Compound	Space group	System	Functional	Remark	Density of states within about 0.2 eV of the Fermi level [states/eV per atom]
SrAu2	Fd-3m	-	optPBE-vdW	-	0.651
Tl2VF6	Fm-3m	+1.6% uniaxial strain along [111]	optB88-vdW	doubtful: the average over energy may be far from the value at the Fermi level itself, and can even change the other way	0.874